DFT results

GGA-PBEsol run on AlZnY₄ in P4/mmm finished: average DOS within approximately ±0.2 eV of the Fermi level = 1.194 states/eV per atom
HSE run on Ga3NPSb in P3m1, (11-20) surface, 7.5 Å film finished: CBM depth below vacuum = 4.15 eV